We ran HSE06 on NaAl(CO3)2 (C2/c) and found that its computed electronic band gap is 7.0 eV.
In the lab, ZrTiO4 (orthorhombic, Pbcn) shows a density of 5.15 g/cm³ (theoretical density from unit cell). We ran PBE on ZrTiO₄ (P6₄22) and found that its calculated density is 2.47 g cm⁻³ and its E_coh per atom is 7.09 eV atom⁻¹.
We ran r2SCAN on Ba₃GeWO₈ (R3m) and found that its atomic volume is 17 A^3/atom.
When Th₅Si₃N (P6₃/mcm) (compare: mixture) is calculated with PBE, the volume per atom (PBE) is 23.67 A^3/atom and the ΔEf (PBE) is -0.823 eV atom⁻¹.